Calculated properties

Within r2SCAN, cubic antiperovskite SnCa₃O is found to have a shear modulus of 52 GPa and a Young's modulus of 121 GPa.
Within r2SCAN+rVV10, orthorhombic BeZn₃Hg₄Se₈ [P222₁] is found to have a shear modulus of 22 GPa and a Young's modulus of 59 GPa.
tetragonal SnGe₉ [I4̄] was studied in r2SCAN+rVV10, where its shear modulus equals 51 GPa and its Young's modulus equals 122 GPa.
Within r2SCAN, monoclinic PtNi [P2/m] is found to have a shear modulus of 89 GPa and a Young's modulus of 236 GPa.